Calculated properties

Task: estimate the r²SCAN+rVV10 result for C9H6EuN3O7 in P-1, #2.
Answer: E<sub>f</sub> -0.77 eV atom⁻¹